Calculated properties

crystal	space group	case	theory	remark	result
reaction Al(CH3CH(CH2)CH3)3* → Al(CH3CH(CH2)CH3)2* + CH3CH(CH2)CH3* on Al/Sc-terminated Al3Sc(111) precovered with 15.3 Al per nm²	-	surface cell area 2.03 nm²	RPBE//rev-vdW-DF2	the surface itself rearranges; the layer rearranges into a higher form than its reference, and a lower one may exist; no saddle, as the path falls straight to the products	energy of the proposed path's top relative to the gas-phase reactant 0.29 eV
H<sub>2</sub>PO<sub>4</sub>⁻-induced splitting of Hf(OH)<sub>3</sub>-OHf(OH)<sub>3</sub> (HfO<sub>2</sub> model cluster) at its Hf–O bond under aqueous conditions	-	1 M etchant, 3 more waters treated explicitly, bond from the metal to the incoming group forms first	ωB97M-V/SMD//B3LYP-D4	this method missed its lab check; the change with temperature is unreliable; the metal has fewer neighbors than in many solids, so may react far more easily than its film; the metal may hold too few waters; ωB97M-V's barriers on metals are below measured ones; forms with a further bridge, which can be much lower, were left out	Gibbs energy barrier at 80 °C (largest rise from the reactants or any minimum reached first) 43.2 kJ/mol; log10 of the Eyring rate per bond in s⁻¹ (80 °C, 1 mol/L of etchant) 6.5; Gibbs energy barrier at 160 °C (largest rise from the reactants or any minimum reached first) 42.7 kJ/mol; log10 of the Eyring rate per bond in s⁻¹ (160 °C, 1 mol/L of etchant) 7.8
beta-Ga2O3	C2/m	Li on Ga's site next to N on O's site, charge +2, spin 1/2, on the Ga site with 4 O at a mean 1.84 Å and the O site with 3 Ga at a mean 1.87 Å, about C1 symmetry, nucleus: Ga with 3 O at 1.80 to 1.86 Å and 1 N at 2.06 Å, 2.06 Å from the atom with the most spin	r2SCAN on HSE06 geometries	-	quadrupole coupling eQVzz/h of ⁶⁹Ga 61.9 MHz; net spin on the atom (in its Voronoi cell) 0.005 electrons
reaction Al(Me-amd)Cl* → AlCl* + Me-amd* on Al/Cu-terminated η2-CuAl(001) (axes b < c < a)	-	Me-amd: N,N'-dimethylacetamidinate	optB88-vdW//rev-vdW-DF2	the same calculation in rev-vdW-DF2 missed its lab check; the saddle has no imaginary mode on a rigid slab	activation barrier from the adsorbed reactant 1.00 eV